{"compound": "thermal ALD of Ti₅Si₃ on Si/Ti-terminated Ti₅Si₃(0001) using Ti(CH₃)Cl₃ and then Si₂H₆", "system": "doses: 10 Pa for 2 s then 100 Pa for 10 s, with 5 s purges", "method": "a mean-field microkinetic model on optB88-vdW//rev-vdW-DF2 (worse than guessing on published processes)", "remark": "this model missed its lab check; growth from the precursor alone may be false; the model has no sink for the precursor's carbon, so any that stays limits growth; saturation is unsure, as dense layers rebuild the surface; no growth of Ti5Si3, with solid TiC favoured; that may be false, as this functional puts deposition too far uphill", "net Si GPC at 100 °C [atoms/nm²]": 0.00, "net Ti GPC at 100 °C [atoms/nm²]": 0.00}
{"compound": "CO_ads on rhodium (100)", "method": "rev-vdW-DF2", "remark": "this method missed its lab check on binding energies", "Gibbs free energy change on adsorption (harmonic) at 200 °C and 10 Pa [eV]": -0.97, "Gibbs free energy change on adsorption (harmonic) at 300 °C and 10 Pa [eV]": -0.74, "Gibbs free energy change on adsorption (harmonic) at 400 °C and 10 Pa [eV]": -0.51}
{"compound": "nickel monogermanide", "space_group": "Pnma, no. 62", "system": "MnP structure with b < a < c, sheared on the (010) plane in the [001] direction, remaining stresses relaxed to zero", "method": "r2SCAN", "bond length d of the most stretched Ni–Ni pair at a shear strain of 9.6% [Å]": 3.145, "bond length d of the most stretched Ni–Ni pair at a shear strain of 10.5% [Å]": 3.199}
{"compound": "interstitial O in amorphous In-Ga-Zn oxide (In:Ga:Zn = 1:1:2)", "system": "at a site where it rests at charge 0 as a peroxide ion, with O bonded to Ga at 1.93 Å, Zn at 2.04 Å, and O bonded to Ga at 1.89 Å, Zn at 1.97 Å", "method": "DD-PBE0", "remark": "a learned potential made the glass; not checked against measurements, and a related check on crystals missed; a single hole may be bound too weakly; one site in one model", "E_CBM - E(1-/2-) [eV]": 2.08, "E(1-/2-) - E_VBM [eV]": 1.33}
{"compound": "rock salt AlN with P on 8.33% of the anion sites", "system": "stress-free, Al48P4N44 cell", "method": "HSE06 on r²SCAN+rVV10 geometries", "remark": "the same calculation in r2SCAN+rVV10 missed its lab check", "relative energy (wurtzite phase = 0) [meV per formula unit]": 436.5}
{"compound": "AlAs (F-43m) at a substitutional Ge doping level of 3.4×10²⁰ cm⁻³ (As-site dopant fraction x = 1.56%)", "system": "periodically repeated neutral dopants, lattice constants fixed at the undoped r2SCAN values, no SOC", "method": "r2SCAN", "remark": "not checked against measurements; its carriers are neither clearly free nor bound", "relative valence-band velocity after folding correction, at a hole filling of one per dopant": 0.82, "fraction of spectral weight preserved in the unfolded valence band at the energy that one hole per impurity atom would reach [%]": 58, "share of the band on Ge in the valence band at the level that one hole per dopant would reach [%]": 16, "original-atom share of the valence band before doping at the one-hole-per-dopant level [%]": 1.3}
{"compound": "w-aluminium nitride", "system": "lithium-calcium pair (Li_{Al}–Ca_{Al}), most favourable atomic arrangement for each defect charge", "method": "DD-r²SCAN", "remark": "not checked against measurements", "relaxation volume at charge -2, Fermi level at the top of the valence band [Å³]": 15.2, "relaxation volume at charge -2, Fermi level at the bottom of the conduction band [Å³]": 1.2, "sensitivity of the defect formation energy to biaxial tensile strain in the (001) plane, charge state -2, electron chemical potential at the VBM [meV/%]": -639, "strain sensitivity of the defect formation energy under [100] uniaxial tensile stress, signed minimum over orientations (q = -2, Fermi level at VBM) [meV/%]": -229, "maximum strain derivative of the defect formation energy over orientations, uniaxial tension along [100], charge state -2, Fermi level at the VBM [meV/%]": -224}
{"compound": "non-crystalline In-Ga oxide of metal composition In:Ga = 1:5", "system": "O atom (neighbours Ga at 1.85 Å (which has 5 O), Ga at 1.88 Å (4 O), Ga at 2.10 Å (5 O)), quenched structure 6, no defects, broadening of 1 eV, energy axis shifted so the ZnO peak matches experiment", "method": "r²SCAN with half a core hole", "remark": "not checked against measurements; a learned potential made the glass", "O K-edge XAS peak cross-section (1st of 4 peaks) [Mb]": 1.20, "maximum cross-section σ_max of O K-edge absorption peak 2 of 4 [Mb]": 1.03, "O K-edge XANES peak cross-section (peak 3 of 4) [Mb]": 0.99, "peak absorption cross section σ_peak at the oxygen K edge (4th peak out of 4) [Mb]": 0.53}